DFT results

Within r2SCAN meta-GGA, Ba₂SrCaSe₃S [C2/m] (C2/m order with 42% unlike pairs) is found to have a ΔH_f of -2.36 eV atom⁻¹.

CuZnAlSe₃ [Cm] was studied in r2SCAN meta-GGA, where its mean bond length between the Al site and its 4 nearest neighbours equals 2.429 Å.

Pb₃SnSeTe₂S [Pmm2] (Pmm2 order with 46% unlike pairs) was studied in r2SCAN50 (remark: doubtful: the cell's symmetry or starting geometry may have kept it from a lower structure), where its calculated energy band gap equals 2.19 eV.

InAl₃PSb₃ [Pmm2] was studied in SOGGA11, where its VRH shear modulus G equals 17.90 GPa, its E_VRH equals 48.67 GPa, its Poisson's ratio ν_H in the Hill approximation equals 0.359, its empirical-model Hv equals 2.703 GPa and its v_L (polycrystal) equals 4.330 km/s.